Computed values

Q: What does LDA give for ZrS2 [P21/c]?
A: The E − E(Fm$\bar{3}$m) is -230.8 meV atom⁻¹.